Calculated properties

* Al3Ni2 (P-3m1), random substitution of nickel by chlorine, concentration 15% on the nickel sublattice, 6.0 per 100 sites overall: DFT (PBEsol) (remark: the lattice partly rebuilt itself on relaxing) typical d_NN(Cl–Cl) 3.01 angstrom, typical separation of Cl from its nearest Ni neighbour 3.28 angstrom, typical separation of Cl from its nearest Al neighbour 2.26 angstrom, typical d_NN(Ni–Ni) 2.73 angstrom, typical separation of Ni from its nearest Al neighbour 2.39 angstrom, typical d_NN(Al–Al) 2.68 angstrom